Task: estimate the DFT (r2SCAN) result for AlN (aluminium nitride) (F-43m) (shear plane (111), shear direction [11-2], remaining stresses zero).
Answer: smallest aluminum–nitrogen separation at maximum stress between atoms that were neighbours at zero strain 1.89 Å and d_max(Al–N) at peak stress over pairs that are neighbors at zero strain 1.92 Å